rhenium in P63/mmc, No. 194, K diffusion via vacancies, Re-site substitutional–vacancy pair, vacancy also on the Re site | optB86b-vdW on r²SCAN geometries (remark: not checked against measurements; may not be converged with the cell's size) | Eb(solute–vacancy), with Eb > 0 for attraction 1.78 eV
SiH2CH3 adsorbed on Si-terminated tetragonal MoSi2(112) precovered with 8.1 Cl per nm², 1.24 nm² cell | r²SCAN+rVV10//rev-vdW-DF2 (remark: the same calculation in rev-vdW-DF2 missed its lab check on clean surfaces; the surface itself rearranges; the layer rearranges into a higher form than its reference, and a lower one may exist; an adsorbed state may be short-lived; the layer has a lower arrangement that the search missed; may include a further rebuilding of the surface) | formation energy relative to CH4(g), SiH4(g) and H2(g) 0.60 eV | E_ads − E_ads(clean surface), positive if weaker 1.26 eV
amorphous GaZnO_x (Ga/Zn = 1/2), Ga atom (bonded to 4 O at 1.82 to 1.85 Å), non-defective cell, melt-quench realization 4 | LAK on r²SCAN geometries (remark: such values missed their lab check; a learned potential made the glass) | ⁷¹Ga quadrupole coupling C_Q (eQV_zz/h) 7.4 MHz
amorphous GaZnO_x (Ga/Zn = 1/1), Ga atom (bonded to 5 O; 3.98 Å from the defect) at an O vacancy (charge +2; the missing O was bonded to 4 Zn; nearest metals Zn at 2.3 Å, Zn at 2.5 Å, Zn at 2.7 Å, Zn at 2.7 Å and Ga at 3.3 Å) | LAK on r²SCAN geometries (remark: such values missed their lab check; a learned potential made the glass) | ⁷¹Ga quadrupole coupling C_Q (eQV_zz/h) 12.7 MHz
wurtzite GaN in P63mc, As on N's site next to As on N's site, charge +1, spin 1/2, about Cs symmetry, nucleus: Ga with 2 N at 1.87 Å and 2 As at 2.29 Å, 2.29 Å from the atom with the most spin | DD-PBE0 on HSE06 geometries | e²qQ/h for ⁶⁹Ga -40.4 MHz | local spin population from Voronoi analysis 0.060 electrons
a-InGaZnO (In:Ga:Zn = 3:2:1), 12 O atoms (those within 4 Å of the defect) at an O vacancy (charge +2; the missing O was bonded to 3 In; nearest metals In at 2.0 Å, In at 2.3 Å, In at 2.4 Å, Ga at 3.1 Å and Ga at 3.4 Å) | r2SCAN meta-GGA (remark: not checked against measurements; a learned potential made the glass; without the cell's charged background, about 0.2 eV higher per unit of positive charge) | average O 1s XPS binding-energy shift (initial-state approximation, referenced to the same atoms without the defect) 0.11 eV
(10-10) surface of β-Si3N4 bearing 4.5 NH2 and 4.5 NH per nm², after 4.5 NH2 per nm² were replaced by Cl, reaction NH2(surface) + 1/2 Cl2(g) → Cl(surface) + 1/2 N2(g) + H2(g), periodic surface cell, 1.32 nm² in area | RPBE//r²SCAN+rVV10 (remark: not checked against measurements) | coverage-averaged reaction energy, 0 → this coverage -0.31 eV
F at the Rh(111)/α-quartz SiO2(0001) coincidence interface with O-terminated SiO2, 0.81 nm² of interface per solute atom, surface cell ratio 13:4, relative rotation 13.9°, residual SiO2 strain -1.5% / -1.5% | DFT (PBEsol) (remark: the same calculation in r2SCAN missed its lab check; an idealized interface, with no sites tried inside the SiO2; a lower, rearranged form isn't counted; the fracture surfaces are metastable; the bare oxygen-rich face may have a lower form) | Rice-Wang embrittlement energy per solute atom, signed negative for embrittlers and positive for cohesion enhancers, solute ending up on the Rh fracture surface -1.46 eV
zirconium in P63/mmc, No. 194, substitutional Ti on the Zr site at a prismatic ⟨a⟩ edge dislocation, b = 1/3⟨11-20⟩, line direction [0001], slip plane (1-100), one defect per 10.2 Å of dislocation line | DFT (PBEsol) | nearest-neighbor distance of Ti in the bulk 3.10 angstrom | q_Löwdin(Ti), bulk 0.42 e
V adatom on Cu(100) | r²SCAN+rVV10 (remark: this method missed its lab check on metal adatoms) | atomic adsorption energy with respect to the isolated atom (negative means binding) -3.099 eV
a single Ga adatom on Si(111), with one H on each top Si atom | transition-state theory on r²SCAN+rVV10 (remark: this method missed its lab check on barriers; may depend on the cell and k-mesh) | k_hop per path along the easiest direction (T = 25 °C) 7.8e+10 s⁻¹
CoH(PF3)4* dissociation to Co(PF3)4* + H* at the (0001) surface of cobalt | rev-vdW-DF2 (remark: this method missed its lab check; it probably has a faster way to split) | transition-state energy relative to the adsorbed reactant 0.32 eV | transition-state energy referenced to the vapor-phase reactant -0.24 eV